Computed values

When adsorbed atomic H on the (100) surface of copper (Cu) [Fm$\bar{3}$m, #225] (H adsorbed in the middle of the terrace on unreconstructed vicinal (9 $\bar{1}$ 1), binding to 1 terrace Cu, 11.4 Å wide terraces, one H every 7.6 Å along the [011] step direction) is calculated with GGA-PBEsol, the z − z(unrelaxed terrace) is 1.50 Å and the d$_{min}$(H-Cu) is 1.51 Å.

When adsorbed atomic F on the (110) surface of molybdenum (Mo) [Im$\bar{3}$m, #229] (F adsorbed in the middle of the terrace on unreconstructed vicinal (5 4 $\bar{1}$), binding to 2 terrace Mo, 11.5 Å wide terraces, one F every 8.1 Å along the [1$\bar{1}$1] step direction) is calculated with GGA-PBEsol, the z − z(unrelaxed terrace) is 1.61 Å and the d$_{min}$(F-Mo) is 2.11 Å.

When the solute In on the (0001) surface of Ru [P63/mmc] (unreconstructed, with the B step (close-packed, with a triangular microfacet), on the vicinal (01-19) surface with terraces 10.5 Å wide on average, between A and B steps in turn, one In per 8.1 Å of step, with In as an adatom on the terrace, in an hcp hollow) is calculated with GGA-PBEsol, the z − z(unrelaxed terrace) is 2.19 Å and the d$_{min}$(In-Ru) is 2.75 Å.

We ran GGA-PBEsol on the solute Cu on the (111) surface of platinum (Pt) [Fm$\bar{3}$m, #225] (unreconstructed stepped (332) surface, 12.8 Å wide terraces, close-packed B steps with triangular microfacets, one first-layer Pt at the terrace center replaced by Cu every 8.3 Å parallel to the step) and found that its z − z(unrelaxed terrace) is -0.02 Å and its d$_{min}$(Cu-Pt) is 2.68 Å.

When adsorbed atomic S on the (111) surface of Ni [Fm-3m] (unreconstructed, with the B step (close-packed, with a triangular microfacet), on the vicinal (332) surface with terraces 11.3 Å wide, one S per 7.3 Å of step, with S in the terrace's middle, in an hcp hollow, bonded to 3 Ni of the terrace) is calculated with GGA-PBEsol, the z − z(unrelaxed terrace) is 1.56 Å and the d$_{min}$(S-Ni) is 2.11 Å.

When adsorbed atomic S on the (111) surface of Ag [Fm-3m] (unreconstructed, with the A step (close-packed, with a square microfacet), on the vicinal (557) surface with terraces 14.1 Å wide, one S per 8.6 Å of step, with S in the terrace's middle, in an hcp hollow, bonded to 3 Ag of the terrace) is calculated with GGA-PBEsol, the z − z(unrelaxed terrace) is 1.73 Å and the d$_{min}$(S-Ag) is 2.42 Å.

We ran GGA-PBEsol on adsorbed atomic O on the (111) surface of rhodium metal (Rh) [Fm$\bar{3}$m, #225] (surface: vicinal (557) (no reconstruction), step: type A (close-packed, square microfacet), terrace width: 13.1 Å, coverage: 1 O per 8.0 Å of step, site: terrace-center fcc, coordination: 3 terrace Rh) and found that its z − z(unrelaxed terrace) is 1.23 Å and its d$_{min}$(O-Rh) is 1.98 Å.

We ran GGA-PBEsol on the solute In on the (111) surface of palladium (Pd) [Fm$\bar{3}$m, #225] (stepped (557) surface, no reconstruction, close-packed A steps, one topmost-layer Pd in the middle of the 13.4 Å wide terrace replaced by In every 8.2 Å along the step direction) and found that its z − z(unrelaxed terrace) is 0.18 Å and its d$_{min}$(In-Pd) is 2.74 Å.